Q: What does r2SCAN give for Cs2KAgF6 (Fm-3m)?
A: The antiferromagnetic ordering temperature is 6.7 K, the molecular-field ordering temperature is 9.0 K, the θCW is -11 K and the magnon band width is 2.5 meV.

Q: What does r2SCAN give for monoclinic VAu₈Al₂ (#8)?
A: The average net Bader charge per V atom is 1.25 e, the average net Bader charge per Au atom is -0.66 e and the average net Bader charge per Al atom is 2.00 e.

Task: estimate the r2SCAN result for tetragonal Rh₃AuGa₂ (#123).
Answer: unscreened Drude ħω_p 5.04 eV, lowest principal unscreened plasma frequency 3.97 eV, ħω of the lowest plasmon 17.81 eV, opaque-surface solar absorptance α_sol 40 %, visible light transmission (VLT) through a 10 nm film 21 % and hyperbolic bandwidth 0.00 eV

Task: estimate the r2SCAN result for Hf6Co16Si7 (Fm-3m).
Answer: formation energy per atom -0.6 eV/atom